## ordered In0.5Ga0.5As0.5Sb0.5 [R3m], (11-20)-oriented surface, 6.6 Å film
DFT (PBE) results
ionization energy: 4.76 eV

## ordered Sn0.5Ge0.5O2 [Cmmm], (100)-oriented surface, 9.7 Å film
DFT (PBEsol) results
ionization energy: 7.77 eV

## ordered ZnS0.5Se0.5 [P63mc], (10-10)-oriented surface, 10.3 Å film
HSE06@PBE results
ionization energy: 6.28 eV

## Cd2HgS2Se [P3m1], (11-20)-oriented surface, 4.3 Å film
HSE06@PBE results
ionization energy: 6.39 eV

## ordered PbS0.5Se0.5 [R3m], (11-20)-oriented surface, 6.3 Å film
HSE06@PBE results
ionization energy: 4.74 eV

## Rb2PdC2 [P-3m1], (11-20) surface, 5.3 Å film
r2SCAN meta-GGA results
ionization energy: 1.42 eV

## Sc2Sb2Se3Te3, sheet
DFT (PBEsol) results
remark: doubtful
ionization energy: 5.36 eV

## YScAlN3 [P3m1], (11-20) surface, 6.4 Å film
DFT (PBE) results
ionization energy: 3.10 eV

## Mg2Zn2STe3 [Cm], (010) surface, 6.4 Å film
DFT (PBE) results
ionization energy: 5.50 eV

## MgTaNbO6 [P42nm], (100)-oriented surface, 9.5 Å film
DFT (PBE) results
ionization energy: 7.93 eV

## indium monoantimonide-I, (110)-oriented surface, 6.9 Å film
vdW-DF-C09 results
ionization energy: 4.50 eV
lab value: ionisation energy = 4.84 eV (single crystal, (110) face, 1x1 surface)

## YScN2, slab model of the (100) surface, about 8 Å thick ({110} on the underlying cubic axes), with Ga for the outermost Y
DFT (PBEsol) results
ionization energy: 4.48 eV

## boron nitride, freestanding sheet
DFT-LDA results
ionization energy: 6.17 eV

## 1T-hafnium(IV) selenide [P-3m1], freestanding sheet, 1 layer
DFT-LDA results
ionization energy: 5.58 eV

## ordered Si2.5Ge1.5C [I-4m2], (100)-oriented surface, 3.6 Å film
DFT-LDA results
ionization energy: 4.67 eV

## tetragonal zirconium(IV) oxide, (100)-oriented surface, 10.8 Å film
DFT (PBEsol) results
ionization energy: 5.81 eV